Calculated properties

Task: estimate the r²SCAN result for Ir4BeGa3 [P4/mmm].
Answer: volume 13.1 Å³/atom

Q: What does HSE give for Ag2Ta4O11 [R-3c]?
A: The volume is 12.1 Å³/atom.

Q: What does r²SCAN give for TiWB [C2/m]?
A: The volume is 12.2 Å³/atom.

Task: estimate the r²SCAN result for CsUSbO6 [Imma].
Answer: volume 17.3 Å³/atom

Q: What does r²SCAN give for HfZr2N4 [Pnma]?
A: The volume is 11.7 Å³/atom.

Q: What does r²SCAN give for TiV2C2 [Immm]?
A: The volume is 11.1 Å³/atom.

Q: What does r²SCAN give for Ca2Zn(PO4)2 [C2/m]?
A: The volume is 12.9 Å³/atom.

Task: estimate the r2SCANh result for PbZr7O8Se8 [R3] (spin polarisation off).
Answer: volume 17.1 Å³/atom